Calculated properties

RhF6 adsorbed on RhAl(110) exposing both Al and Rh atoms by rev-vdW-DF2 (remark: some starts fell apart, so it may be short-lived) → nearest surface Al distance from adsorbate Rh 3.13 Å, nearest surface Al distance from adsorbate F 1.77 Å, max. Rh-F bond length (adsorbate) 2.13 Å